Computed values

[PBEsol] Ga₆O₁₂Sr₄Te (I4̄3m): K0 = 78 GPa
[vdW-DF-cx] Ga2AlN2Sb (P3m1): formation energy = -0.5 eV atom⁻¹